Computed values

formula	symmetry	system	theory	work function [eV]
Sc4Ru7Ge6	Im-3m	(211) surface	LDA	4.34
Ti5Te8	C2/m	(31-2) surface	r²SCAN	4.38